Simulation summary

Q: What does the study of adsorption in HSE06 (starting from r²SCAN's structures) give for a (101) slab of Si2BP (I-42d)?
A: The ΔE_O* (HSE06) is -2.05 eV.

Q: What does the study of adsorption in HSE06 (starting from r²SCAN's structures) give for a (211) slab of A15 Nb3Te?
A: The ΔE_O* (HSE06) is -2.164 eV.

Q: What does the study of adsorption in HSE06 (starting from r²SCAN+rVV10's structures) give for the (001) surface of AgAlGeSe4 (I-4)?
A: The ΔE_O* (HSE06) is 1.51 eV, the ΔE_S* (HSE06) is 1.11 eV and the E_ads(O) − E_ads(S) (HSE06) is 0.39 eV.

Q: What does the study of adsorption in HSE06 (starting from r²SCAN's structures) give for a (100) slab of Cu2SiS3 (Imm2)?
A: The ΔE_O* (HSE06) is 1.64 eV.

Q: What does the study of adsorption in HSE06 (starting from r²SCAN's structures) give for a (01-18) slab of zirconium titanium nitride Zr3TiN4 (R-3m)?
A: The ΔE_O* (HSE06) is -1.184 eV.

Task: estimate the the study of adsorption in HSE06 (starting from r²SCAN+rVV10's structures) result for a (0001) slab of indium tin telluride InSnTe (R-3m).
Answer: ΔE_O* (HSE06) 2.23 eV, ΔE_S* (HSE06) 1.25 eV and E_ads(O) − E_ads(S) (HSE06) 0.98 eV

Q: What does the study of adsorption in HSE06 (starting from r²SCAN's structures) give for a (10-10) slab of Ta4AlC3 MAX phase?
A: The ΔE_O* (HSE06) is -1.936 eV.

Task: estimate the the study of adsorption in HSE06 (starting from r²SCAN's structures) result for a (11-21) slab of La-Ni-Rh compound LaNi2Rh3 (P6/mmm).
Answer: ΔE_O* (HSE06) -0.60 eV, ΔE_N* (HSE06) -0.70 eV and E_ads(N) − E_ads(O) (HSE06) -0.106 eV

Task: estimate the the study of adsorption in HSE06 (starting from r²SCAN's structures) result for a (100) slab of titanium arsenide TiAs2 (Pnnm).
Answer: ΔE_O* (HSE06) -0.923 eV

Task: estimate the the study of adsorption in HSE06 (starting from r²SCAN's structures) result for the (130) surface of Hf4GaC2 (Cmcm).
Answer: ΔE_O* (HSE06) -2.813 eV

Task: estimate the the study of adsorption in HSE06 (starting from r²SCAN's structures) result for a (001) slab of zirconium vanadium silicide ZrVSi (P4/nmm).
Answer: ΔE_O* (HSE06) -1.706 eV

Task: estimate the the study of adsorption in HSE06 (starting from r²SCAN's structures) result for a (01-12) slab of scandium hafnium nitride Sc5Hf3N8 (R-3m).
Answer: ΔE_O* (HSE06) -0.244 eV

Q: What does the study of adsorption in HSE06 (starting from r²SCAN+rVV10's structures) give for the (100) surface of Cu3TaTe4 (P-43m)?
A: The ΔE_O* (HSE06) is 1.50 eV, the ΔE_S* (HSE06) is 0.62 eV and the E_ads(O) − E_ads(S) (HSE06) is 0.88 eV.

Task: estimate the the study of adsorption in HSE06 (starting from r²SCAN+rVV10's structures) result for the (010) surface of Sc2Te3 (Fddd).
Answer: ΔE_O* (HSE06) 0.61 eV, ΔE_S* (HSE06) -0.25 eV and E_ads(O) − E_ads(S) (HSE06) 0.857 eV

Task: estimate the the study of adsorption in HSE06 (starting from r²SCAN's structures) result for a (112) slab of niobium copper silicide Nb2CuSi2 (Immm).
Answer: ΔE_O* (HSE06) -1.385 eV

Q: What does the study of adsorption in HSE06 (starting from r²SCAN's structures) give for a (11-20) slab of Sc-Rh-Zn compound Sc3Rh4Zn (R-3m)?
A: The ΔE_O* (HSE06) is -1.588 eV.